{"formula": "tetragonal Zn3CoSc4", "sg": "#123", "xc": "r²SCAN", "volume per atom [A^3/atom]": 18}
{"formula": "MgZnTeS", "sg": "R3m", "case": "temperature: 300, grain: 20, mass of: S, mass: 79.0", "xc": "Boltzmann equation in r²SCAN+rVV10, with S's mass set to 79", "r2SCAN Boltzmann-transport lattice thermal conductivity κ_lat at room temperature, averaged over x, y and z, with the mass of one element artificially changed [W m-1 K-1]": 15.99, "largest principal value of the r2SCAN BTE lattice thermal conductivity tensor at room temperature with the mass of one element artificially altered [W m-1 K-1]": 17.61, "smallest principal component of the lattice thermal conductivity tensor at room temperature from the Boltzmann transport equation with r²SCAN and a modified mass for one element [W m-1 K-1]": 12.76, "κL,max/κL,min at room temperature (r²SCAN, BTE, mass of one element modified)": 1.38, "orientationally averaged lattice thermal conductivity κl at room temperature with monoisotopic elements and mass substitution on one species (Peierls–Boltzmann equation, r2SCAN) [W m-1 K-1]": 16.67, "average frequency-normalised phonon broadening at room temperature from Boltzmann transport in r2SCAN with a modified mass for one element [%]": 0.88}
{"formula": "monoclinic Mg2Ge3O8", "sg": "#12", "xc": "AMSET without the carriers' screening of phonons (r²SCAN's bands fitted to HSE06's, with spin-orbit coupling)", "electron mobility at 900 K (AMSET) [cm²/Vs]": 13, "AMSET-calculated power factor (PF) at 900 K, maximised over electron concentration [μW/(cm K²)]": 2.2, "n-type Seebeck coefficient S (10¹⁹ cm⁻³, 900 K, AMSET) [μV/K]": -278, "maximum n-type thermoelectric figure of merit at 900 K for an assumed κL": 0.17, "AMSET electron mobility along the second-best axis at 900 K [cm²/Vs]": 14, "polar optical phonon scattering rate of electrons in the pure crystal at 900 K [per ps]": 363.9}
{"formula": "orthorhombic Nb5Ge", "sg": "#65", "xc": "r²SCAN", "magnetic moment [μB per atom]": 0.0}